compound & system & method & mean Born effective charge of La [e] & mean Born effective charge of Hf [e] & mean Born effective charge of Zr [e] & mean Born effective charge of Y [e] & mean Born effective charge of O [e] \\
\hline
P21/c Hf0.5Zr0.5O2 co-doped with 6.25% La and 6.25% Y on the cation sublattice, charge-compensated by vacancies on 3.12% of O sites & stress-free, Hf14Zr14La2Y2O62 SQS supercell, one configuration & r²SCAN+rVV10 & 4.26 & 5.15 & 5.19 & 4.00 & -2.60 \\